Computed values

At the r2SCAN+rVV10 level, Zn substituting for Fe (next to 4 B, 8 Co, 1 Fe and 2 Ni) in Fe3Co4NiB4 (Cmm2) (1 in 9) shows an electronic density of states near the Fermi level (within about 0.4 eV) of 0.548 states/eV per atom, a DOS spin polarization near E_F of -53.70 %, a total spin moment m_s of the cell of 34.92 μB and a maximum atom-resolved spin moment of 2.625 μB. At the DFT-PBEsol level, PtPd(11-20) (P-6m2) (12.2 Å film) (remark: doubtful) shows an electronic density of states near the Fermi level (within about 0.2 eV) of 2.004 states/eV per atom. According to BEEF-vdW, a (010) film of Sc3Ta2NbC6 (about 14 Å thick ({11-20} on the underlying hexagonal axes)) has a work function φ of 4.07 eV. According to DFT (r2SCAN), Cu on the Au site in Lu₂Au₂In (P4/mbm) (1 in 12) has a lattice parameter along the a axis of 7.729 Å, a lattice parameter c of 3.672 Å, an average distance from the impurity site to the 9 nearest atoms of 2.887 Å and a volume change per atom of -0.752 %.